1. LiBO2 (Cmc21): r2SCAN high-frequency relative permittivity 2.45, lowest optical phonon frequency 71 cm-1, max. Gamma-point phonon frequency (incl. LO/TO splitting) 1601 cm-1, Pekar factor 1/ε$_∞$ − 1/ε_0 0.205
2. Ca$_2$Nb$_2$O$_7$ (Cc): r2SCAN high-frequency relative permittivity 4.90, frequency of the softest optical mode at the Brillouin-zone center 49 cm-1, max. Gamma-point phonon frequency (incl. LO/TO splitting) 885 cm-1, mean polar phonon frequency 97 cm-1, ionic contribution to the static dielectric constant 95.4